Simulation summary

Cu<sub>2</sub>ScYGe<sub>2</sub> [P-3m1, No. 164] / r2SCAN / electrons per atom (filled shells, Ge 4s) 1.4 / band centre from the Fermi level (filled shells, Ge 4s) -9.22 eV / electrons per atom (filled shells, Ge 4p) 3.5 / band centre from the Fermi level (filled shells, Ge 4p) -2.99 eV
C7H7MgNO6 [C2/c] / r2SCAN+rVV10 / electrons per atom (filled shells, N 2p) 3.7 / band centre from the valence band top (filled shells, N 2p) -3.55 eV / electrons per atom (filled shells, H 1s) 0.5 / band centre from the valence band top (filled shells, H 1s) -5.86 eV / electrons per atom (filled shells, C 2p) 2.5 / band centre from the valence band top (filled shells, C 2p) -4.69 eV
Pt<sub>5</sub>ZrAs [P4/mmm, No. 123] / r2SCAN / electrons per atom (filled shells, As 4p) 3.5 / band centre from the Fermi level (filled shells, As 4p) -5.91 eV
Mn(AsF6)2 [P-1] / r2SCAN+U+rVV10 / electrons per atom (filled shells, Mn 3d) 5.1 / band centre from the valence band top (filled shells, Mn 3d) -1.29 eV / electrons per atom (filled shells, As 4s) 0.6 / band centre from the valence band top (filled shells, As 4s) -10.25 eV / electrons per atom (filled shells, As 4p) 0.9 / band centre from the valence band top (filled shells, As 4p) -6.44 eV
K2PbO3 [P63/mcm] / r2SCAN / electrons per atom (filled shells, K 3p) 5.9 / band centre from the valence band top (filled shells, K 3p) -11.78 eV / electrons per atom (filled shells, Pb 6s) 1.0 / band centre from the valence band top (filled shells, Pb 6s) -6.13 eV / electrons per atom (filled shells, Pb 6p) 1.0 / band centre from the valence band top (filled shells, Pb 6p) -2.35 eV
CuPdBaGe<sub>2</sub> [I-4m2, No. 119] / r2SCAN / electrons per atom (filled shells, Ge 4s) 1.6 / band centre from the Fermi level (filled shells, Ge 4s) -8.42 eV / electrons per atom (filled shells, Ge 4p) 3.2 / band centre from the Fermi level (filled shells, Ge 4p) -2.62 eV
AgMg<sub>3</sub>La<sub>2</sub> [Pmm2, No. 25] / r2SCAN / electrons per atom (filled shells, La 5d) 2.9 / band centre from the Fermi level (filled shells, La 5d) -1.35 eV / electrons per atom (filled shells, La 4f) 0.1 / band centre from the Fermi level (filled shells, La 4f) -0.79 eV / electrons per atom (filled shells, Ag 4d) 9.8 / band centre from the Fermi level (filled shells, Ag 4d) -4.83 eV
Er<sub>5</sub>C<sub>2</sub>Br<sub>9</sub> [P2<sub>1</sub>/c, No. 14] / r2SCAN+rVV10 / electrons per atom (filled shells, Er 5d) 1.9 / electrons per atom (filled shells, C 2p) 3.3 / electrons per atom (filled shells, Br 4p) 5.3 / band centre from the valence band top (filled shells, Br 4p) -3.73 eV
CrCoTe<sub>6</sub> [R-3, No. 148] / r2SCAN / electrons per atom (filled shells, Te 5p) 4.1 / band centre from the Fermi level (filled shells, Te 5p) -3.23 eV
In<sub>4</sub>Au<sub>2</sub>Ba<sub>3</sub> [C2/m, No. 12] / r2SCAN / electrons per atom (filled shells, In 5p) 2.5 / band centre from the Fermi level (filled shells, In 5p) -1.72 eV
InMn<sub>2</sub>Na<sub>3</sub>Se<sub>6</sub> [C2/m, No. 12] / r2SCAN / electrons per atom (filled shells, Mn 3d) 5.2 / band centre from the Fermi level (filled shells, Mn 3d) -3.37 eV / electrons per atom (filled shells, In 5s) 1.0 / band centre from the Fermi level (filled shells, In 5s) -6.44 eV / electrons per atom (filled shells, In 5p) 1.6 / electrons per atom (filled shells, Se 4p) 4.9
MnGeO [Pmn21] / r2SCAN / electrons per atom (filled shells, O 2p) 5.1 / band centre from the Fermi level (filled shells, O 2p) -5.45 eV
Sr6(BP4O16)(PO4) [I-4c2] / r2SCAN / electrons per atom (filled shells, B 2p) 1.1 / band centre from the valence band top (filled shells, B 2p) -7.13 eV / electrons per atom (filled shells, P 3p) 1.1 / band centre from the valence band top (filled shells, P 3p) -4.61 eV / electrons per atom (filled shells, O 2p) 5.1 / band centre from the valence band top (filled shells, O 2p) -2.50 eV
SnNiCoTi [F-43m, No. 216] / r2SCAN / electrons per atom (filled shells, Sn 5s) 1.4 / band centre from the Fermi level (filled shells, Sn 5s) -9.24 eV / electrons per atom (filled shells, Sn 5p) 3.3 / band centre from the Fermi level (filled shells, Sn 5p) -4.44 eV
C<sub>7</sub>H<sub>4</sub>Cl<sub>2</sub>N<sub>4</sub> [P2<sub>1</sub>/c, No. 14] / r2SCAN+rVV10 / electrons per atom (filled shells, C 2p) 2.6 / band centre from the valence band top (filled shells, C 2p) -5.03 eV / electrons per atom (filled shells, H 1s) 0.7 / band centre from the valence band top (filled shells, H 1s) -6.19 eV / electrons per atom (filled shells, N 2p) 3.1 / band centre from the valence band top (filled shells, N 2p) -4.59 eV
Ni3Pt [I4/mmm] / r2SCAN / electrons per atom (filled shells, Ni 3d) 8.8 / band centre from the Fermi level (filled shells, Ni 3d) -2.21 eV / electrons per atom (filled shells, Pt 5d) 9.0 / band centre from the Fermi level (filled shells, Pt 5d) -4.08 eV
Au<sub>2</sub>ScLa [P4/mmm, No. 123] / r2SCAN / electrons per atom (filled shells, Au 5d) 9.6 / band centre from the Fermi level (filled shells, Au 5d) -5.01 eV
Y<sub>3</sub>S<sub>2</sub> [R-3c, No. 167] / r2SCAN / electrons per atom (filled shells, Y 4d) 2.1 / band centre from the Fermi level (filled shells, Y 4d) -2.63 eV / electrons per atom (filled shells, S 3p) 4.6 / band centre from the Fermi level (filled shells, S 3p) -5.19 eV
GaCo<sub>2</sub>Li<sub>3</sub>O<sub>6</sub> [P-3m1, No. 164] / r2SCAN+U / electrons per atom (filled shells, O 2p) 5.1 / band centre from the valence band top (filled shells, O 2p) -3.13 eV
BiMg<sub>4</sub>SbN [Cmcm, No. 63] / r2SCAN / electrons per atom (filled shells, Bi 6s) 1.9 / band centre from the Fermi level (filled shells, Bi 6s) -10.69 eV / electrons per atom (filled shells, Bi 6p) 4.6 / band centre from the Fermi level (filled shells, Bi 6p) -2.01 eV / electrons per atom (filled shells, Sb 5s) 1.8 / band centre from the Fermi level (filled shells, Sb 5s) -9.01 eV
Ga<sub>2</sub>TlF<sub>9</sub> [P321, No. 150] / r2SCAN / electrons per atom (filled shells, Tl 6s) 0.6 / band centre from the valence band top (filled shells, Tl 6s) -4.50 eV / electrons per atom (filled shells, Tl 6p) 0.5 / band centre from the valence band top (filled shells, Tl 6p) -2.30 eV / electrons per atom (filled shells, Ga 4s) 0.4 / band centre from the valence band top (filled shells, Ga 4s) -4.97 eV
CuAg<sub>5</sub>Se<sub>4</sub> [Immm, No. 71] / r2SCAN / electrons per atom (filled shells, Ag 4d) 9.8 / band centre from the Fermi level (filled shells, Ag 4d) -4.08 eV / electrons per atom (filled shells, Cu 3d) 9.7 / band centre from the Fermi level (filled shells, Cu 3d) -2.32 eV / electrons per atom (filled shells, Se 4p) 4.8 / band centre from the Fermi level (filled shells, Se 4p) -3.21 eV
Ba2Pd3ZnSn4 [P-4m2] / r2SCAN / electrons per atom (filled shells, Ba 5p) 6.0 / band centre from the Fermi level (filled shells, Ba 5p) -13.43 eV / electrons per atom (filled shells, Pd 4d) 9.4 / band centre from the Fermi level (filled shells, Pd 4d) -3.07 eV / electrons per atom (filled shells, Zn 3d) 10 / band centre from the Fermi level (filled shells, Zn 3d) -7.44 eV
Sr<sub>6</sub>Ge<sub>2</sub>ON [P2<sub>1</sub>/c, No. 14] / r2SCAN+rVV10 / electrons per atom (filled shells, Ge 4s) 1.7 / band centre from the Fermi level (filled shells, Ge 4s) -6.91 eV / electrons per atom (filled shells, Ge 4p) 4.2 / band centre from the Fermi level (filled shells, Ge 4p) -0.58 eV / electrons per atom (filled shells, O 2p) 5.4 / band centre from the Fermi level (filled shells, O 2p) -3.32 eV
Ru<sub>2</sub>CoLa<sub>2</sub> [Immm, No. 71] / r2SCAN / electrons per atom (filled shells, La 5d) 2.2 / band centre from the Fermi level (filled shells, La 5d) -2.18 eV / electrons per atom (filled shells, La 4f) 0.2 / band centre from the Fermi level (filled shells, La 4f) -1.59 eV / electrons per atom (filled shells, Co 3d) 7.6 / band centre from the Fermi level (filled shells, Co 3d) -2.84 eV
Ga<sub>2</sub>Ni<sub>2</sub>Y [I4/mmm, No. 139] / r2SCAN / electrons per atom (filled shells, Ga 4p) 2.4 / band centre from the Fermi level (filled shells, Ga 4p) -3.38 eV
ZnPtRuNb [I-4m2, No. 119] / r2SCAN / electrons per atom (filled shells, Nb 4d) 4.2 / band centre from the Fermi level (filled shells, Nb 4d) -3.18 eV / electrons per atom (filled shells, Ru 4d) 7.5 / band centre from the Fermi level (filled shells, Ru 4d) -2.32 eV / electrons per atom (filled shells, Pt 5d) 8.9 / band centre from the Fermi level (filled shells, Pt 5d) -4.18 eV
Ca8Rh2Ag [Cm] / r2SCAN / electrons per atom (filled shells, Rh 4d) 9.1 / band centre from the Fermi level (filled shells, Rh 4d) -1.83 eV / electrons per atom (filled shells, Ag 4d) 9.9 / band centre from the Fermi level (filled shells, Ag 4d) -4.88 eV
Al<sub>3</sub>Pd<sub>2</sub>Ru [P4/mmm, No. 123] / r2SCAN / electrons per atom (filled shells, Ru 4d) 7.7 / band centre from the Fermi level (filled shells, Ru 4d) -2.63 eV / electrons per atom (filled shells, Pd 4d) 9.3 / band centre from the Fermi level (filled shells, Pd 4d) -4.29 eV / electrons per atom (filled shells, Al 3p) 2.1 / band centre from the Fermi level (filled shells, Al 3p) -4.41 eV
Ge<sub>2</sub>IrTe<sub>2</sub>Se<sub>2</sub> [C2/m, No. 12] / r2SCAN+rVV10 / electrons per atom (filled shells, Ge 4s) 1.5 / band centre from the Fermi level (filled shells, Ge 4s) -8.46 eV / electrons per atom (filled shells, Ge 4p) 2.4 / electrons per atom (filled shells, Ir 5d) 8.1 / band centre from the Fermi level (filled shells, Ir 5d) -2.93 eV / electrons per atom (filled shells, Te 5s) 1.8
La5Fe2B6 [R-3m] / r2SCAN / electrons per atom (filled shells, La 5d) 2.3 / band centre from the Fermi level (filled shells, La 5d) -1.78 eV / electrons per atom (filled shells, La 4f) 0.2 / band centre from the Fermi level (filled shells, La 4f) -1.40 eV / electrons per atom (filled shells, Fe 3d) 6.7 / band centre from the Fermi level (filled shells, Fe 3d) -2.32 eV
Al<sub>2</sub>CuSr [Cmcm, No. 63] / r2SCAN / electrons per atom (filled shells, Cu 3d) 9.7 / band centre from the Fermi level (filled shells, Cu 3d) -3.73 eV / electrons per atom (filled shells, Al 3p) 2.7 / band centre from the Fermi level (filled shells, Al 3p) -2.60 eV